First-principles data

* intact Si-Si bond near the interface of SiO2 atop strain-relaxed Si0.25Ge0.75(001), 0.7 Å into the Si0.25Ge0.75 from interface 2, total charge 0, reaction: Si-Si + H2O → Si-OH + H-Si: r2SCAN+rVV10 (remark: one path at one site in one model; the bonds that change differ from those named; not checked against measurements) energy of the transition state with respect to the neutral site plus free H2O 1.54 eV, energy of the final state with respect to the neutral site plus free H2O 0.01 eV